At the a collision-limit estimate on ωB97M-V//PBE0-D3(BJ) level, the gas-phase reaction SiF4(NMe3) → SiF4 + NMe3 (remark: not checked against measurements) shows a log₁₀ of the upper-bound high-pressure-limit rate coefficient in s⁻¹ at 200 °C of 12.7.

At the r²SCAN-D4//ωB97X-D3(BJ) level, gaseous Zn(iPr)2 (name: diisopropylzinc) (remark: not checked against measurements) shows a first adiabatic ionization energy of 7.26 eV.

According to rev-vdW-DF2, an ordered monolayer of the thiol C4H10S (R-SH → RS* + ½ H2, R = butyl) on adsorbate-free Au(111) surface (4.58 molecules per square nanometre, with 1 in the computational cell) (remark: this kind of calculation missed its lab check; without the metal adatoms that real thiolates bind; without the herringbone reconstruction) has a film thickness from the topmost atom of the uncoated substrate to the topmost atom of the monolayer, ignoring hydrogen of 6.0 Å.

According to ωB97M-V//ωB97X-D3(BJ), gaseous Re(OH) (name: hydroxorhenium) has a Re 5d character of the excess-electron orbital in the relaxed anion of 35 %, a Re 6s character of the excess-electron orbital in the relaxed anion of 24 %, an O 2p character of the excess-electron orbital in the relaxed anion of 15 %, a contribution from outside the free atoms' occupied shells to the extra electron's orbital in the optimised anion of 24 % and a root-mean-square (RMS) radius of the orbital occupied by the extra electron in the geometry-optimized anion of 2.0 Å.

At the transition-state theory on ωB97M-V//r²SCAN+rVV10 level, the reaction aniline → NHPh* + H* (by N-H scission, opening one of the surface's Si-N bonds) on a-Si₃N₄ surface at coverages of 4.3 nm⁻² for F and 4.3 nm⁻² for NH (1.16 nm² periodic slab, gas held at 10 Pa) (remark: r2SCAN+rVV10 missed its lab check on sticking probabilities; its edge-sharing tetrahedra may be unusually reactive; one patch of a glass that a learned potential made; the slab has a lower form) shows an Arrhenius activation energy of the reaction from the adsorbed state at 250 °C of 1.15 eV, a common logarithm of the forward reaction rate coefficient (per second, from the adsorbed state) at 250 °C of 1.8, a log10(k_rev/s⁻¹) at 250 °C of -1.9 and a log10 of the forward turnover frequency in s⁻¹ at 250 °C, neglecting the reverse reaction of -4.1.

At the DD-r²SCAN level, Mg on Hf's site in HfZrO4 (space group Pc) (net spin 1 μB at charge -1 and 0 μB at charge -2) (remark: one charge is never the lowest (negative U); such values missed their lab check) shows an effective phonon energy at charge -1, -1/-2 configuration coordinate of 33 meV, a reorganization energy in charge state -2, from the optimized geometry of charge state -1 of 1.49 eV, a Huang–Rhys factor S for relaxation in charge state -2 from the geometry of charge state -1 of 35, an effective phonon energy at charge -2, -1/-2 configuration coordinate of 38 meV and an emission linewidth at 0 K for electron capture by the -1 charge state of 0.59 eV.

According to HSE06 on r²SCAN geometries, an O atom (bonded to 1 In, 1 Ga and 1 Zn; 3.67 Å from the defect) at an O vacancy (charge +2; the missing O was bonded to 2 In, 1 Ga and 1 Zn; nearest metals In at 2.0 Å, Zn at 2.1 Å, Ga at 2.3 Å, In at 2.8 Å and In at 2.8 Å) in amorphous InGaZnO₄ cooled from the melt at 3 K/ps (remark: such values missed their lab check; a learned potential made the glass; includes a lasting rearrangement of the glass) has a ¹⁷O quadrupolar coupling constant C_Q of 4.29 MHz.

At the transition-state theory on HSE06-D3(BJ)//r²SCAN+rVV10 level, 1-hexene adsorbed on non-crystalline SiO₂ with 4.1 surface OH groups per square nanometer (1.45 nm² periodic slab, gas held at 10 Pa) (remark: not checked against measurements; one patch of a glass that a learned potential made; the slab has a lower form) shows a log10 of the equilibrium site occupancy (fraction of sites) by the intact molecule at 250 °C, neglecting reactions of -6.1.